Simulation summary

Compound	Symmetry	Functional	Remark	Total-energy difference E − E(ordered Imm2) [meV per atom]
InGaAlP3	C2221	PW91	doubtful: it includes the strain energy of another functional's geometry	0.722